Simulation summary

compound & symmetry & functional & result \\
\hline
BiGaO3 & Pmc2_1, No. 26 & DFT (r2SCAN) & elastic constant (C11) 226 GPa; elastic constant (C12) 105 GPa; elastic constant (C13) 86.3 GPa; elastic constant (C22) 202 GPa; elastic constant (C23) 39.3 GPa; elastic constant (C33) 124 GPa \\
CuAsS2 & Pnma, No. 62 & r2SCAN+rVV10 & elastic constant (C44) 32.7 GPa; elastic constant (C55) 24.2 GPa; elastic constant (C66) 31.2 GPa \\